DFT results

formula, space group, theory, average volume per atom [Å3/atom]
EuIr3P, I4mm, DFT-r2SCAN, 16.9
CsAl2F7, Cmcm, r2SCAN+rVV10, 13.7